low-density amorphous structure of InGaZnO4 at 5.53 grams per cubic centimetre, O vacancy (charge +1; the missing O was bonded to 3 In and 1 Ga; nearest metals Ga at 2.2 Å, In at 2.3 Å, In at 2.4 Å, In at 2.8 Å and In at 3.0 Å) / HSE (remark: not checked against measurements; a learned potential made the glass) / energy relative to the average of the two neighboring charge states (positive if this form is never stable) 1.35 eV